DFT results

| Formula | Space group | System | Theory | Remark | Result |
|---|---|---|---|---|---|
| wurtzite AlN | P63mc | vacancy–Zr defect pair (V(Al)–Zr(Al)), charge +1, spin 3/2, about Cs symmetry, nucleus: Al with 4 N at 1.87 to 1.88 Å, 1.87 Å from the atom with the most spin, mean of 2 alike | DD-PBE0 on HSE06 geometries | the ground state is unsure; the sign means little, as η is near 1 | ²⁷Al nuclear quadrupole coupling constant (NQCC) -2.44 MHz |
| α-Al2O3 | R-3c | Mg–C defect pair (Mg(Al)–C(Al)), charge -1, spin 1/2, about C1 symmetry, nucleus: Al with 6 O at 1.83 to 2.08 Å, 3.14 Å from the atom with the most spin | PBEsol on HSE06 geometries | - | ²⁷Al nuclear quadrupole coupling constant (NQCC) 4.34 MHz; atomic spin population (Voronoi partitioning) 0.007 electrons |